Calculated properties

r2SCAN+rVV10 run on N-substituted o-HfO2 (Pca2₁, polar) with N on 3.12% of anion sites and compensating vacancies on 1.56% of O sites, (111) film strained -2% biaxially, Hf32O61N2 model cell, uniform switching in which each polar layer turns spacer and each spacer turns polar finished: mean anion displacement between the two polarization states, relative to the cations = 0.573 Å, effective anion charge averaged over the switching path = -1.99 e